Simulation summary

1. Pca2₁ Hf<sub>0.25</sub>Zr<sub>0.75</sub>O<sub>2</sub> with 3.12% Si on the cation sites, stress-free, one quasi-random Zr24Hf7SiO64 cell: r2SCAN+rVV10 effective CN of Si 5.0, average first-shell bond length of Si 1.802 Å, effective CN of Zr 6.6, average first-shell bond length of Zr 2.140 Å, effective CN of Hf 6.6, average first-shell bond length of Hf 2.122 Å